First-principles data

A Cl atom (bonded to 2 Ni and Al of the surface) of reacted ClF3 (split into Cl (on Al and Ni) and 3 × F (on Al)) on bare NiAl(110) surface (adsorbed at a surface density of 1.08 × 10¹⁴ per cm²) was studied in PBEsol ΔSCF on r²SCAN+rVV10 geometries (remark: not checked against measurements; other products may be lower), where its ΔEB(Cl 2p3/2) relative to Cl bound to 3 F in ClF3(g), with the adsorbate-free work function φ added to the Fermi-referenced EB equals -8.70 eV.